DFT results

Q: What does HSE06 give for Al$_5$SbSi$_2$Te$_4$ [No. 12]?
A: The calculated electronic band gap is 1.36 eV.

Q: What does r²SCAN+U+rVV10 give for Tl$_{23}$Cu$_7$AuTcBr$_{48}$ [No. 2]?
A: The calculated electronic band gap is 0.00 eV.

Task: estimate the HSE06 result for Lu$_2$Se$_2$S [No. 166].
Answer: calculated electronic band gap 2.24 eV

Q: What does HSE06+D3 give for Rb$_3$Mg$_2$ZnAs$_3$ [No. 67]?
A: The calculated electronic band gap is 1.80 eV.